Computed values

rhombohedral Cu6As (No. 166)
functional: r²SCAN
3d orbital population per Cu atom (occupied states): 9.8
centre of gravity of the occupied Cu 3d states with respect to the Fermi energy: -3.16 eV
4s orbital population per As atom (occupied states): 1.8
centre of gravity of the occupied As 4s states with respect to the Fermi energy: -11.77 eV
4p orbital population per As atom (occupied states): 4.1
centre of gravity of the occupied As 4p states with respect to the Fermi energy: -4.81 eV